DFT results

Task: estimate the PBEsol ΔSCF on HSE06 geometries result for an O atom (bonded to 3 Al at 1.77 to 1.84 Å; 2.6 Å from the defect's centre; 3.8 Å into the amorphous Al2O3 from the other interface) at an O vacancy (charge +2; 5.2 Å into the amorphous Al2O3 from the interface) in a stack of amorphous Al2O3 capped with amorphous ZrO2 (remark: atoms' shifts narrowly missed their lab check; one small model of the interface; includes a wider rearrangement of the stack; includes this model's interface dipole).
Answer: core-level O 1s binding-energy shift (relative to the mean line inside the amorphous ZrO2 without the defect) 1.27 eV, initial-state part of the O 1s shift (relative to the mean line inside the amorphous ZrO2 without the defect) -0.01 eV and final-state (screening) part of the O 1s shift (relative to the mean line inside the amorphous ZrO2 without the defect) 1.28 eV